First-principles data

Within PET-OMAD-S (machine-learned potential), cubic NaAg3ZrSe4 [No. 215] is found to have an E_f of -0.7 eV per atom.

orthorhombic K2NaH2F [No. 63] was studied in vdW-DF-cx (remark: doubtful), where its harmonic mean of the directional hole effective masses equals 3.073 mₑ.